Computed values

| Formula | System | Method | Remark | Result |
|---|---|---|---|---|
| freestanding anatase-phase (I41/amd) TiO2 nanosheet with (101) faces and 4 cation layers | cell: 2×1, cell area: 39 Å², HF uptake: 2 per face per cell | one-shot HSE06 on r2SCAN+rVV10 orbitals and geometries | not checked against measurements; sensitive to the arrangement of H; the k-mesh can miss a band edge | ionisation energy (mean of both faces) 8.60 eV |
| m-HfO2 (100) slab in vacuum (P21/c, 6 cation layers) | 27 Å² surface cell with 2 O chemisorbed on each side of the slab in a peroxide configuration | r2SCAN+rVV10 | the same calculation in HSE06 missed its lab check; the k-mesh can miss a band edge | ionisation energy (from the bulk band edge, mean of both faces) 9.35 eV |